DFT results

With ωB97X-D3(BJ), we obtain for gaseous Hhfac⁺ (doublet, cation of: hexafluoroacetylacetone (enol)) a lowest Hirshfeld (stockholder) charge at any one fluorine centre of -0.04 e, a most positive Hirshfeld charge on a single F atom of -0.02 e, a lowest Hirshfeld charge on any C atom not bonded to H of 0.17 e, a highest Hirshfeld charge among C atoms not bonded to H of 0.27 e, a net Hirshfeld charge on the OH fragment of 0.20 e and a net Hirshfeld charge on the CH fragment of 0.21 e.
Calculations on the reaction MoOCl4(g) + 4/3 Al(CH3)3(g) → Mo(s) + 4/3 AlCl3(g) + CO(g) + 3/2 H2(g) + 3 CH3(g) with r²SCAN+rVV10//rev-vdW-DF2 (remark: this method missed its lab check, putting depositions too far uphill) yield an electronic contribution to the reaction energy of 3.72 eV, a ΔG_rxn (200 °C, each gas at 1 bar) of 0.38 eV, a ΔG_rxn (300 °C, each gas at 1 bar) of -0.20 eV and a ΔG_rxn (400 °C, each gas at 1 bar) of -0.78 eV.
Calculations on chlorine at the coincidence-lattice interface between the (110) face of Mo and the (001) face of TiN (solute coverage 1 atom per 0.84 nm², 12:10 coincidence cell, 26.2° rotation, TiN strained -1.9% and -4.1%) with RPBE (remark: not checked against measurements; an idealized interface, with no sites tried inside the TiN) yield an impurity segregation energy from substitutional solution in bulk molybdenum, energetically most favourable site (negative if bound) of -2.69 eV.
Calculations on the reaction [C2H2N3]* + Mo(CO)6 → [C2H2N3]Mo(CO)5* + CO at a full inhibitor layer of 1,2,4-triazole (bound by triazole + OH* → C2H2N3* + H2O; 3.4 per nm²) on amorphous SiO2 with 4.1×10¹⁴ OH/cm² (1.45 nm² periodic slab, gas held at 10 Pa) with transition-state theory on rev-vdW-DF2//r²SCAN+rVV10 (remark: not checked against measurements; an unconfirmed saddle; one patch of a glass that a learned potential made; the slab has a lower form; with estimated vibrations) yield a log10(r_net / s⁻¹) per site at 150 °C, competing reactions neglected of -10.9, a log10(r_net / s⁻¹) per site at 250 °C, competing reactions neglected of -8.7 and a log10(r_net / s⁻¹) per site at 350 °C, competing reactions neglected of -7.2.
Calculations on a Ga vacancy (VGa) in InGaZnO4 in #10 (ordered cation arrangement, net magnetization 1 μB (q = -2), 0 μB (q = -3)) with HISS (remark: one charge is never the lowest (negative U); the same atoms are lower as another defect; such values missed their lab check) yield a vertical emission energy for radiative capture of an electron by the defect in charge state -2 of 0.34 eV, a vertical photoionization energy for electron emission from charge state -3 of 3.11 eV, a vertical optical emission energy, defect to valence band, charge -3 before capture of 0.93 eV and a vertical hole photoionization energy of the defect in charge state -2 of 3.70 eV.
With LAK on r²SCAN geometries, we obtain for a Ga atom (neighbours O at 1.87, 1.88, 1.88, 1.99 and 2.07 Å; nearest metal Ga at 2.86 Å; 2.16 Å from the defect) at an O vacancy (charge +1; the missing O was bonded to 4 Ga; nearest metals Ga at 1.8 Å, Ga at 2.2 Å, Ga at 2.2 Å, Ga at 2.3 Å and Ga at 3.4 Å) in Ga2O3 (amorphous) (remark: not checked against measurements; a learned potential made the glass; the isotropic part lacks core polarization; this form is never the stable one in HSE06) an isotropic ⁶⁹Ga hyperfine interaction A_iso of 25.3 MHz, a principal hyperfine parameter A_ii(⁶⁹Ga), smallest by absolute value of 21.2 MHz, a ⁶⁹Ga hyperfine principal value (intermediate in magnitude) of 22.4 MHz and a principal ⁶⁹Ga hyperfine coupling constant of largest magnitude of 32.2 MHz.
Calculations on Al(Me-amd)(C2H5)2(a) → Al(C2H5)2(a) + Me-amd(a) over CoAl(110) with Al/Co termination (Me-amd: N,N'-dimethylacetamidinate) with RPBE//rev-vdW-DF2 (remark: the reactant is unbound in this method, so this means little; the top lies below the separated reactants or products) yield an energy barrier for the surface reaction from the adsorbed initial state of -0.06 eV.
Calculations on interstitial O2 in a-InGaZnO with In:Ga:Zn = 1:3:6 (at a site next to a void, relaxing in charge state 0 to triplet O2 with one O–Zn bond of 2.32 Å and the other O not bonded to any metal, Fermi level at the CBM, relative to O2 gas) with r²SCAN (remark: a learned potential made the glass; not checked against measurements, and a related check on crystals missed; without dispersion; one site in one model) yield a defect formation energy, q = 0 of 0.63 eV and a defect formation energy, q = -1 of -0.23 eV.
Calculations on gaseous InH2(NMe2) (name: (dimethylamido)dihydridoindium) with ωB97M-V//ωB97X-D3(BJ) (remark: not checked against measurements) yield a vertical ionisation energy (VIE) of 7.84 eV, an IP_ad of 7.36 eV, an EA_adiab of 0.43 eV and an E(neutral) − E(anion) at the anion's equilibrium geometry of 1.18 eV.
With r²SCAN+rVV10//rev-vdW-DF2, we obtain for VAl3 (110) in #139 (outer planes as cut: AlV/Al2/AlV/Al2 at depths of 0.0/1.3/2.7/4.0 Å, axes: 3.8 × 3.8 × 8.3 Å) (remark: not checked against measurements) a specific surface energy (at mid-range chemical potentials) of 2.59 J m⁻².
Calculations on polar Pca2₁ ZrO2 containing Ca on 3.12% of cation sites together with compensating O-site vacancies on 1.56% of O sites (Zr31CaO63 SQS supercell, one configuration, matched to the polar phase's (001) plane at -3% biaxial strain, own lowest-energy orientation) with HSE06 on r²SCAN+rVV10 geometries (remark: not checked against measurements) yield a total energy relative to the ferroelectric orthorhombic (Pca2_1) film of -56.1 meV per formula unit.
Calculations on the reaction Si-N + HCl → Si-Cl + H-N of one molecule with one Si-N bond in non-crystalline SiCN hydrogenated to 39 at.% H (cell formula Si36N22C28H54) (at one 1.79 Å bond picked for a low product and as typical, with the attacked Si bonded to 4 N, and the leaving N to 3 Si at angles of 112° and 127° to the bond) with transition-state theory on r²SCAN+rVV10 (remark: not checked against measurements; the glass is a bond-switching model; the highest of 3 saddles; a higher saddle may lie on the way; no tunnelling or back reaction) yield a log10(A/s⁻¹) at 25 °C (ZPE term included in A) of 11.8, a log10 of the reaction rate constant k in s⁻¹ at 400 °C, starting from the molecular precursor state beside the bond of 5.3, a log10 of the rate in s⁻¹, normalized per bond, at the equilibrium gas loading for 1 bar and 400 °C of 2.2, a log10(A/s⁻¹) at 400 °C (ZPE term included in A) of 11.3, a log10 of the reaction rate constant k in s⁻¹ at 900 °C, starting from the molecular precursor state beside the bond of 7.7 and a log10 of the rate in s⁻¹, normalized per bond, at the equilibrium gas loading for 1 bar and 900 °C of 3.8.
With r²SCAN, we obtain for theta-CuGa2 in #123 (remark: not checked against measurements) an a-axis ρ₀λ figure of merit in the constant-mean-free-path approximation of 8.96 ×10⁻¹⁶ Ω m², a resistivity–mean free path product for transport along c, constant-λ approximation of 13.1 ×10⁻¹⁶ Ω m² and a directionally averaged resistivity–mean free path product, constant-λ approximation of 10.0 ×10⁻¹⁶ Ω m².
Calculations on anatase TiO2 co-doped with 1 La and 1 P on Ti sites per 8 formula units (most stable of the configurations tested, unstressed P1 structure, axes as in ideal anatase with a ≤ b, single-domain constant-strain values at 0 K) with PBEsol (remark: the same calculation in r2SCAN+rVV10 missed its lab check; the anatase cell is probably only metastable; the anatase cell is partly reconstructed) yield a lowest principal static dielectric constant of 16.3, a middle eigenvalue of the static dielectric tensor of 25.8 and a static dielectric constant κ along the highest-permittivity principal axis of 28.4.
Calculations on polar Pca2₁ ZrO2 with cation-site fractions of 6.25% Ga and 6.25% Ta (mechanically free, single Zr28Ga2Ta2O64 SQS, monodomain, long axis as 1, polarization as 3, sign of P taken from the fluorite reference) with r²SCAN+rVV10 (remark: not checked against measurements) yield a second-order elastic constant C11 of 325 GPa, a second-order elastic constant C22 of 371 GPa, a second-order elastic constant C33 of 378 GPa, a second-order elastic constant C23 of 123 GPa, a second-order elastic constant C13 of 93 GPa and a second-order elastic constant C12 of 121 GPa.
Calculations on the tetragonal P42/nmc phase of HfO2 with Si on 3.12% of the cation sublattice and charge-uncompensated vacancies on 1.56% of the O sublattice (fully relaxed, single Hf31SiO63 SQS) with r²SCAN+rVV10 (remark: this method missed its lab check; the cell is held, and may deform if free; linear only in small fields; functionals disagree widely) yield a tr(ε^S)/3 (static, relative) of 61.5, a smallest eigenvalue of the static ε_r tensor at zero strain change of 19.3, a middle eigenvalue of the static dielectric tensor at fixed strain of 76.0 and a largest principal static ε_r at constant strain of 89.1.